{"compound": "clean GaAs(110) surface", "system": "reaction AsH2C(CH3)3(g) → AsHC(CH3)3* + H* (dissociative adsorption; AsHC(CH3)3 goes to the Ga atom and H to the As atom) at two top atoms that face each other across a trough (bare Ga and bare As), 1.35 nm² cell", "method": "r²SCAN+rVV10", "transition-state interatomic distance of the As–Ga bond made in the reaction [Å]": 2.47, "transition-state interatomic distance of the H–As bond made in the reaction [Å]": 1.67, "d(As–H) at the TS (bond cleaved) [Å]": 2.03, "lower bound on the imaginary vibrational wavenumber of the transition state [cm-1]": 205}